DFT results

| Crystal | Case | Theory | Distance from the Pd atom to its nearest neighbour, Al (charge +1) [Å] | Distance from the Pd atom to its nearest neighbour, As (charge 0) [Å] |
|---|---|---|---|---|
| zinc-blende aluminium arsenide | palladium interstitial | HSE06 | 2.54 | 2.51 |